Simulation summary

wurtzite AlN with 8.33% Mg and 8.33% Si on the cation sublattice ((0001) film at -1% biaxial strain, one quasi-random Al40Mg4Si4N48 cell, uniform polarization reversal through the layered hexagonal structure) was studied in DFT (PBEsol) (remark: the same calculation in r2SCAN+rVV10 missed its lab check; real films switch at far lower fields), where its intrinsic coercive field from the maximum slope of the switching path, forward equals 39.9 MV/cm and its intrinsic E$_c$ from the steepest slope of the path (backward) equals 39.4 MV/cm. Hf$_{0.5}$Zr$_{0.5}$O$_2$ (Pca2₁) doped with Ce at 12.5% of the cation sublattice ((111) film at -2% biaxial strain, one quasi-random Hf14Zr14Ce4O64 cell, uniform polarization reversal with oxygen crossing the cation planes, through Pbcm) was studied in r2SCAN meta-GGA (remark: the same calculation in r2SCAN+rVV10 missed its lab check; real films switch at far lower fields), where its intrinsic coercive field from the maximum slope of the switching path, forward equals 15.2 MV/cm and its intrinsic E$_c$ from the steepest slope of the path (backward) equals 14.2 MV/cm. Within r2SCAN meta-GGA, wurtzite AlN with 8.33% Ca and 8.33% Hf on the cation sublattice ((0001) film at -1% biaxial strain, one quasi-random Al40Ca4Hf4N48 cell, uniform polarization reversal through the layered hexagonal structure) (remark: the same calculation in r2SCAN+rVV10 missed its lab check; real films switch at far lower fields) is found to have an intrinsic coercive field from the maximum slope of the switching path, forward of 35.8 MV/cm and an intrinsic E$_c$ from the steepest slope of the path (backward) of 34.4 MV/cm. Hf$_{0.75}$Zr$_{0.25}$O$_2$ (Pca2₁) doped with Ti at 3.12% of the cation sublattice (stress-free, one quasi-random Hf23Zr8TiO64 cell, uniform polarization reversal with oxygen crossing the cation planes, through Pbcm) was studied in r2SCAN meta-GGA (remark: the same calculation in r2SCAN+rVV10 missed its lab check; real films switch at far lower fields), where its intrinsic coercive field from the maximum slope of the switching path, forward equals 16.6 MV/cm and its intrinsic E$_c$ from the steepest slope of the path (backward) equals 16.7 MV/cm. ZrO$_2$ (Pca2₁) doped with Ce at 12.5% of the cation sublattice ((111) film at 0% biaxial strain, one quasi-random Zr28Ce4O64 cell, uniform polarization reversal with the polar and spacer layers swapping roles) was studied in DFT (PBEsol) (remark: the same calculation in r2SCAN+rVV10 missed its lab check; real films switch at far lower fields), where its intrinsic coercive field from the maximum slope of the switching path, forward equals 6.8 MV/cm and its intrinsic E$_c$ from the steepest slope of the path (backward) equals 5.7 MV/cm. Within DFT-LDA, polar orthorhombic (Pca21) Hf$_{0.5}$Zr$_{0.5}$O$_2$ with Ca on 6.25% of the cation sites and compensating vacancies on 3.12% of the O sites ((111) film at 0% biaxial strain, one quasi-random Hf15Zr15Ca2O62 cell, uniform polarization reversal with the polar and spacer layers swapping roles) (remark: the same calculation in r2SCAN+rVV10 missed its lab check; real films switch at far lower fields) is found to have an intrinsic coercive field from the maximum slope of the switching path, forward of 8.5 MV/cm and an intrinsic E$_c$ from the steepest slope of the path (backward) of 2.6 MV/cm. Within r2SCAN+rVV10, wurtzite AlN with O on 6.25% of the anion sites and compensating vacancies on 2.08% of the cation sites ((0001) film at +2% biaxial strain, Al47N45O3 cell, uniform polarization reversal through the layered hexagonal structure) (remark: this method missed its lab check; real films switch at far lower fields) is found to have an intrinsic coercive field from the maximum slope of the switching path, forward of 28.9 MV/cm and an intrinsic E$_c$ from the steepest slope of the path (backward) of 28.9 MV/cm. Within r2SCAN+rVV10, wurtzite-type ZnO with calcium substituted on 8.33% of the cation sites ((0001) film at +1% biaxial strain, one quasi-random Zn44Ca4O48 cell, uniform polarization reversal through the layered hexagonal structure) (remark: this method missed its lab check; real films switch at far lower fields) is found to have an intrinsic coercive field from the maximum slope of the switching path, forward of 21.4 MV/cm and an intrinsic E$_c$ from the steepest slope of the path (backward) of 21.3 MV/cm. wurtzite AlN with 16.7% Mg and 16.7% Ti on the cation sublattice ((0001) film at -3% biaxial strain, one quasi-random Al32Mg8Ti8N48 cell, uniform polarization reversal through the layered hexagonal structure) was studied in r2SCAN meta-GGA (remark: the same calculation in r2SCAN+rVV10 missed its lab check; real films switch at far lower fields), where its intrinsic coercive field from the maximum slope of the switching path, forward equals 40.6 MV/cm and its intrinsic E$_c$ from the steepest slope of the path (backward) equals 39.3 MV/cm. Within DFT-LDA, cation-codoped polar orthorhombic HfO$_2$ containing Y (3.12% of cation sites) and P (3.12% of cation sites) (stress-free, one quasi-random Hf30YPO64 cell, uniform polarization reversal with oxygen crossing the cation planes, through Pbcm) (remark: the same calculation in r2SCAN+rVV10 missed its lab check; real films switch at far lower fields) is found to have an intrinsic coercive field from the maximum slope of the switching path, forward of 31.7 MV/cm and an intrinsic E$_c$ from the steepest slope of the path (backward) of 34.1 MV/cm. wurtzite AlN with 25% Zn and 25% Ge on the cation sublattice (stress-free, one quasi-random Al24Zn12Ge12N48 cell, uniform polarization reversal through the layered hexagonal structure) was studied in r2SCAN meta-GGA (remark: the same calculation in r2SCAN+rVV10 missed its lab check; real films switch at far lower fields), where its intrinsic coercive field from the maximum slope of the switching path, forward equals 42.8 MV/cm and its intrinsic E$_c$ from the steepest slope of the path (backward) equals 40.8 MV/cm. Within r2SCAN+rVV10, o-ZrO$_2$ (Pca2₁, polar) ((101) film at -1% biaxial strain, uniform polarization reversal with the polar and spacer layers swapping roles) (remark: this method missed its lab check; another path to the same state is lower; real films switch at far lower fields) is found to have an intrinsic coercive field from the maximum slope of the switching path, forward of 10.7 MV/cm and an intrinsic E$_c$ from the steepest slope of the path (backward) of 10.8 MV/cm. wurtzite AlN with Be on 8.33% of the cation sites and Ti on 8.33% of the cation sites (stress-free, one quasi-random Al40Be4Ti4N48 cell, uniform polarization reversal through the layered hexagonal structure) was studied in r2SCAN meta-GGA (remark: the same calculation in r2SCAN+rVV10 missed its lab check; real films switch at far lower fields), where its intrinsic coercive field from the maximum slope of the switching path, forward equals 22.3 MV/cm and its intrinsic E$_c$ from the steepest slope of the path (backward) equals 22.0 MV/cm. wurtzite Al$_{0.75}$Sc$_{0.25}$N with 8.33% Mg and 8.33% Hf on the cation sublattice (stress-free, one quasi-random Al28Sc12Hf4Mg4N48 cell, uniform polarization reversal through the layered hexagonal structure) was studied in r2SCAN meta-GGA (remark: the same calculation in r2SCAN+rVV10 missed its lab check; real films switch at far lower fields), where its intrinsic coercive field from the maximum slope of the switching path, forward equals 10.1 MV/cm and its intrinsic E$_c$ from the steepest slope of the path (backward) equals 9.0 MV/cm. Within r2SCAN meta-GGA, Y-doped ferroelectric orthorhombic HfO$_2$ (Pca2_1) with 12.5% of the cations substituted, the dopants clustered on neighboring sites and charge-compensating vacancies on 3.12% of the O sites (stress-free, Hf28Y4O62 cell, uniform polarization reversal with the polar and spacer layers swapping roles) (remark: the same calculation in r2SCAN+rVV10 missed its lab check; real films switch at far lower fields) is found to have an intrinsic coercive field from the maximum slope of the switching path, forward of 10.9 MV/cm and an intrinsic E$_c$ from the steepest slope of the path (backward) of 3.7 MV/cm. Within r2SCAN meta-GGA, polar orthorhombic (Pca21) ZrO$_2$ with Ga on 6.25% of the cation sites and compensating vacancies on 1.56% of the O sites ((001) film at +2% biaxial strain, one quasi-random Zr30Ga2O63 cell, uniform polarization reversal with oxygen crossing the cation planes, through Pbcm) (remark: the same calculation in r2SCAN+rVV10 missed its lab check; real films switch at far lower fields) is found to have an intrinsic coercive field from the maximum slope of the switching path, forward of 17.1 MV/cm and an intrinsic E$_c$ from the steepest slope of the path (backward) of 15.0 MV/cm. Within r2SCAN+rVV10, polar orthorhombic (Pca21) ZrO$_2$ with Mg on 6.25% of the cation sites and compensating vacancies on 3.12% of the O sites ((111) film at 0% biaxial strain, one quasi-random Zr30Mg2O62 cell, uniform polarization reversal with the polar and spacer layers swapping roles) (remark: this method missed its lab check; real films switch at far lower fields) is found to have an intrinsic coercive field from the maximum slope of the switching path, forward of 6.4 MV/cm and an intrinsic E$_c$ from the steepest slope of the path (backward) of 2.3 MV/cm. polar orthorhombic (Pca21) HfO2 with Sc on 6.25% of the cation sites and H on 3.12% of the anion sites (stress-free, one quasi-random Hf30Sc2O62H2 cell, uniform polarization reversal with the polar and spacer layers swapping roles) was studied in r2SCAN meta-GGA (remark: the same calculation in r2SCAN+rVV10 missed its lab check; another path to the same state is lower; real films switch at far lower fields), where its intrinsic coercive field from the maximum slope of the switching path, forward equals 18.0 MV/cm and its intrinsic E$_c$ from the steepest slope of the path (backward) equals 16.9 MV/cm. cation-codoped polar orthorhombic Hf$_{0.5}$Zr$_{0.5}$O$_2$ containing Mg (3.12% of cation sites) and W (3.12% of cation sites) (stress-free, one quasi-random Hf15Zr15MgWO64 cell, uniform polarization reversal with oxygen crossing the cation planes, through Pbcm) was studied in DFT (PBEsol) (remark: the same calculation in r2SCAN+rVV10 missed its lab check; real films switch at far lower fields), where its intrinsic coercive field from the maximum slope of the switching path, forward equals 16.6 MV/cm and its intrinsic E$_c$ from the steepest slope of the path (backward) equals 16.6 MV/cm. polar orthorhombic (Pca21) ZrO2 with La on 6.25% of the cation sites and Cl on 3.12% of the anion sites (stress-free, one quasi-random Zr30La2O62Cl2 cell, uniform polarization reversal through the tetragonal structure) was studied in DFT (PBEsol) (remark: the same calculation in r2SCAN+rVV10 missed its lab check; real films switch at far lower fields), where its intrinsic coercive field from the maximum slope of the switching path, forward equals 12.0 MV/cm and its intrinsic E$_c$ from the steepest slope of the path (backward) equals 12.6 MV/cm. Within r2SCAN+rVV10, polar orthorhombic (Pca21) Hf$_{0.75}$Zr$_{0.25}$O$_2$ with Ba on 3.12% of the cation sites and compensating vacancies on 1.56% of the O sites (stress-free, one quasi-random Hf23Zr8BaO63 cell, uniform polarization reversal with oxygen crossing the cation planes, through Pbcm) (remark: this method missed its lab check; real films switch at far lower fields) is found to have an intrinsic coercive field from the maximum slope of the switching path, forward of 17.9 MV/cm and an intrinsic E$_c$ from the steepest slope of the path (backward) of 17.0 MV/cm. Within DFT-LDA, wurtzite Al$_{0.75}$Sc$_{0.25}$N with 8.33% Mg and 8.33% Si on the cation sublattice (stress-free, one quasi-random Al28Sc12Si4Mg4N48 cell, uniform polarization reversal through the layered hexagonal structure) (remark: the same calculation in r2SCAN+rVV10 missed its lab check; real films switch at far lower fields) is found to have an intrinsic coercive field from the maximum slope of the switching path, forward of 12.6 MV/cm and an intrinsic E$_c$ from the steepest slope of the path (backward) of 12.7 MV/cm. polar orthorhombic (Pca21) ZrO2 with Zn on 3.12% of the cation sites and W on 3.12% of the cation sites (stress-free, one quasi-random Zr30ZnWO64 cell, uniform polarization reversal with oxygen crossing the cation planes, through Pbcm) was studied in DFT (PBEsol) (remark: the same calculation in r2SCAN+rVV10 missed its lab check; real films switch at far lower fields), where its intrinsic coercive field from the maximum slope of the switching path, forward equals 14.3 MV/cm and its intrinsic E$_c$ from the steepest slope of the path (backward) equals 14.2 MV/cm. cation-codoped polar orthorhombic HfO$_2$ containing Si (6.25% of cation sites) and Ti (6.25% of cation sites) (stress-free, one quasi-random Hf28Si2Ti2O64 cell, uniform polarization reversal through the tetragonal structure) was studied in DFT (PBEsol) (remark: the same calculation in r2SCAN+rVV10 missed its lab check; the polar phase is strongly distorted; the tetragonal structure is distorted; real films switch at far lower fields), where its intrinsic coercive field from the maximum slope of the switching path, forward equals 13.6 MV/cm and its intrinsic E$_c$ from the steepest slope of the path (backward) equals 9.8 MV/cm. Within r2SCAN+rVV10, ZrO$_2$:S in the polar Pca21 orthorhombic phase, 3.12% anion-site substitution (stress-free, Zr32O62S2 cell, uniform polarization reversal with oxygen crossing the cation planes, through Pbcm) (remark: this method missed its lab check; real films switch at far lower fields) is found to have an intrinsic coercive field from the maximum slope of the switching path, forward of 10.6 MV/cm and an intrinsic E$_c$ from the steepest slope of the path (backward) of 10.5 MV/cm. Within r2SCAN meta-GGA, cation-codoped polar orthorhombic ZrO$_2$ containing Sc (6.25% of cation sites) and V (6.25% of cation sites) (stress-free, one quasi-random Zr28Sc2V2O64 cell, uniform polarization reversal with oxygen crossing the cation planes, through Pbcm) (remark: the same calculation in r2SCAN+rVV10 missed its lab check; real films switch at far lower fields) is found to have an intrinsic coercive field from the maximum slope of the switching path, forward of 10.8 MV/cm and an intrinsic E$_c$ from the steepest slope of the path (backward) of 12.6 MV/cm. cation-codoped polar orthorhombic HfO$_2$ containing Mg (3.12% of cation sites) and Mo (3.12% of cation sites) (stress-free, one quasi-random Hf30MgMoO64 cell, uniform polarization reversal through the tetragonal structure) was studied in r2SCAN meta-GGA (remark: the same calculation in r2SCAN+rVV10 missed its lab check; real films switch at far lower fields), where its intrinsic coercive field from the maximum slope of the switching path, forward equals 12.6 MV/cm and its intrinsic E$_c$ from the steepest slope of the path (backward) equals 15.4 MV/cm. Within r2SCAN+rVV10, polar orthorhombic (Pca21) ZrO$_2$ with Sc on 12.5% of the cation sites and compensating vacancies on 3.12% of the O sites ((001) film at -2% biaxial strain, one quasi-random Zr28Sc4O62 cell, uniform polarization reversal through the tetragonal structure) (remark: this method missed its lab check; the polar phase is strongly distorted; the path passes a structure below both polar states; real films switch at far lower fields) is found to have an intrinsic coercive field from the maximum slope of the switching path, forward of 8.5 MV/cm and an intrinsic E$_c$ from the steepest slope of the path (backward) of 7.2 MV/cm. Within r2SCAN+rVV10, cation-codoped polar orthorhombic ZrO$_2$ containing Sc (12.5% of cation sites) and Mo (6.25% of cation sites) (stress-free, one quasi-random Zr26Sc4Mo2O64 cell, uniform polarization reversal through the tetragonal structure) (remark: this method missed its lab check; real films switch at far lower fields) is found to have an intrinsic coercive field from the maximum slope of the switching path, forward of 7.0 MV/cm and an intrinsic E$_c$ from the steepest slope of the path (backward) of 7.5 MV/cm. Within DFT (PBEsol), wurtzite AlN with Mg on 8.33% of the cation sites and Ti on 8.33% of the cation sites ((0001) film at +1% biaxial strain, one quasi-random Al40Mg4Ti4N48 cell, uniform polarization reversal through the layered hexagonal structure) (remark: the same calculation in r2SCAN+rVV10 missed its lab check; real films switch at far lower fields) is found to have an intrinsic coercive field from the maximum slope of the switching path, forward of 22.4 MV/cm and an intrinsic E$_c$ from the steepest slope of the path (backward) of 21.4 MV/cm. wurtzite GaN with 16.7% Ca and 16.7% Sn on the cation sublattice (stress-free, one quasi-random Ga32Ca8Sn8N48 cell, uniform polarization reversal through the layered hexagonal structure) was studied in r2SCAN+rVV10 (remark: this method missed its lab check; real films switch at far lower fields), where its intrinsic coercive field from the maximum slope of the switching path, forward equals 30.6 MV/cm and its intrinsic E$_c$ from the steepest slope of the path (backward) equals 29.6 MV/cm. Within DFT-LDA, polar orthorhombic Hf$_{0.5}$Zr$_{0.5}$O$_2$ (No. 29) with 3.12% of the anions replaced by N and 1.56% of the O sites vacant to balance charge ((111) film at 0% biaxial strain, one quasi-random Hf16Zr16O61N2 cell, uniform polarization reversal with the polar and spacer layers swapping roles) (remark: the same calculation in r2SCAN+rVV10 missed its lab check; real films switch at far lower fields) is found to have an intrinsic coercive field from the maximum slope of the switching path, forward of 11.8 MV/cm and an intrinsic E$_c$ from the steepest slope of the path (backward) of 8.2 MV/cm.